Simulation summary

Crystal  Symmetry  Case  Method  Remark  Theoretical surface bandgap E_g [eV]
B2F10HPr(100) surface  P21/m  outermost layer F (out of F3B), subsurface F, B (out of FB), 2 F, F (out of FB), F2B (out of F3B) and Pr  DFT (r2SCAN)  4f levels left out  6.97
FeS4Sc2(111) surface  Fd-3m  outermost layer a half-occupied layer of Sc, subsurface Fe  DFT (r2SCAN)  -  0.22
BiO6Ru2(0001) surface  P-31m  outermost layer a half-occupied layer of Bi, subsurface 3 O  DFT (r2SCAN)  -  0.20
Br2Ga(001) surface  Pnna  outermost layer 2 Br, subsurface Br2Ga  r²SCAN+rVV10  -  3.12
Nb2NiO6(001) surface  P42/mnm  outermost layer a half-occupied layer of NiO2, subsurface NbO2  r²SCAN+U  -  2.63
InSTe(110) surface  P21/c  outermost layer Te, subsurface 2 S  r²SCAN+rVV10  -  0.11
FNaO4PY(110) surface  C2/m  outermost layer F, subsurface O  DFT (r2SCAN)  -  5.51
MgMo2O7(001) surface  P21/c  outermost layer O, subsurface a half-occupied layer of O and Mo  DFT (r2SCAN)  -  3.83
monoclinic PdSe2(100) surface  -  outermost layer Se, subsurface Pd  DFT (r2SCAN)  -  0.00
CuScSnSeS2  Cmcm  (010) surface, ending in Sn over 2 S  DFT (r2SCAN)  -  0.69
rock-salt BaO  Fm-3m  (110) surface, ending in BaO over BaO  DFT (r2SCAN)  -  1.91
Ba2HfO6Pt(111) surface  Fm-3m  outermost layer a half-occupied layer of Pt, subsurface BaO3  DFT (r2SCAN)  -  0.63
BaDy2O5Pd(100) surface  P4/mbm  outermost layer Dy, subsurface 2 O  DFT (r2SCAN)  4f levels left out  2.15
Ag2HgGeTe2S2  C2  (100) surface, ending in Ag over Te  r²SCAN+rVV10  -  0.41
wurtsalt ZnZrN2  P3m1  (11-20) surface, ending in ZnZrN2 over ZnZrN2  DFT (r2SCAN)  -  2.35
AgCd2InSe4(001) surface  I-42m  outermost layer a half-occupied layer of Cd, subsurface 2 Se  r²SCAN+rVV10  -  0.64
defect chalcopyrite CdGa2Se4(100) surface  I-4  outermost layer Se, subsurface Se and CdGa2  r²SCAN+rVV10  -  1.29
AsNa2NbO6(110) surface  C2/c  outermost layer 2 O, subsurface Na  DFT (r2SCAN)  -  3.33
LiS2Sc(0001) surface  R-3m  outermost layer a half-occupied layer of Li, subsurface S  DFT (r2SCAN)  -  1.87
InN4TaZn2(120) surface  Pmn21  outermost layer ZnN, subsurface In, N and ZnN  DFT (r2SCAN)  -  2.03
C10H18O4Sn2(100) surface  P-1  outermost layer H (out of H3C2O2), subsurface H2C (out of H3C), H, C, Sn, 2 H, H (out of H3C), H4O, C, H3C, H2C2O2 (out of H3C2O2) and C  r²SCAN+rVV10  -  2.51
Ba2PtO3  Immm  (001) surface, ending in O over Ba  DFT (r2SCAN)  -  0.38
Li2(BH4)(NH2)  R-3  (11-20) surface, ending in H over 2 H and Li  DFT (r2SCAN)  -  4.26
C8H2Mn2O6(02-21) surface  R-3  outermost layer a half-occupied layer of O, subsurface O, a half-occupied layer of O, C, H, Mn, HO, Mn, HC, O, C, C2O2, 2 C, MnC, C, O, CO, 2 C, 2 C, CO, O, C, MnC, 2 C, C2O2, C, O, HC, Mn, HO, Mn, H, C, 2 O, O, O, 2 O and C  r²SCAN+rVV10  -  1.04